TlSn(SO4)2 (space group R-3)
functional: r²SCAN
average Bader volume per Tl atom: 30.1 Å^3
average Bader volume per Sn atom: 13.9 Å^3
average Bader volume per S atom: 3.6 Å^3
average Bader volume per O atom: 15.9 Å^3

BaF$_6$Te (space group No. 14)
functional: r²SCAN
avg. Bader charge (Ba): 1.76 e
avg. Bader charge (Te): 2.79 e
avg. Bader charge (F): -0.76 e

LaBi2O4I (space group P4/mmm)
functional: r²SCAN
average Bader volume per La atom: 17.6 Å^3
average Bader volume per Bi atom: 21.0 Å^3
average Bader volume per O atom: 14.1 Å^3
average Bader volume per I atom: 41.5 Å^3

O$_6$RhRuSr (space group No. 149)
functional: r²SCAN
electron effective mass in the ab plane: 0.85 m0